Simulation summary

We ran r2SCAN on BaAl<sub>5</sub> (P6/mmm) and found that its mean energy of a set of vacancies is 0.59 eV.
When the (01-12) HfTi<sub>2</sub>C<sub>3</sub> surface (P-3m1) is calculated with the study of adsorption in HSE06 (starting from r²SCAN's structures), the adsorption energy of H by HSE06 is -0.81 eV, the adsorption energy of N by HSE06 is -0.16 eV and the adsorption energy of H less that of N by HSE06 is -0.65 eV.